* Y2Mn2CoNiGe4 (space group C222, no. 21): optB88-vdW computed energy gap 0.00 eV
* Zr6PtBiSb (space group P-6): LDA electronic DOS in a window of about ±0.4 eV centered on the Fermi energy 0.786 states/eV per atom
* WSi3C4 (space group Amm2, no. 38), -4.5% biaxial strain in the (001) plane, other dimensions held: MGGAC electronic DOS in a window of about ±0.2 eV centered on the Fermi energy 0.198 states/eV per atom
* TiRh2Al3 (space group P4/mmm, no. 123): r2SCAN electronic DOS in a window of about ±0.2 eV centered on the Fermi energy 0.397 states/eV per atom, direction-averaged ω_p 3.717 eV, ω_p (basal plane) 3.768 eV, c-axis Drude plasma frequency 3.613 eV, orientation-averaged ρλ product 16.47 10⁻¹⁶ Ω m², resistivity–mean free path product in the basal plane 15.66 10⁻¹⁶ Ω m²
* La2NiGe3 (space group Pmm2, no. 25): r2SCAN a-axis length 4.251 Å, cell length b 4.359 Å, unit-cell parameter c 7.216 Å, ρ 6.885 g/cc, average distance from each atom to its closest neighbor 2.636 Å
* Al3B2As5 (space group Imm2): PET-MAD-S 1.6 (machine-learned potential) G_VRH 61.52 GPa, E_VRH 148.7 GPa, Voigt-Reuss-Hill Poisson ratio ν_VRH 0.209, empirical Vickers hardness estimate 9.290 GPa, isotropic aggregate V_P 6.323 km s⁻¹, S-wave velocity of the polycrystalline material 3.836 km s⁻¹
* TiCo3Ga4 (space group P4/mmm, no. 123): MACE-MPA-0 (machine-learned potential) compression modulus 155 GPa
* Hf4Ti4BiAsSb2 (space group Amm2, no. 38): r2SCAN average bond length from As to its 9 closest atoms 2.814 Å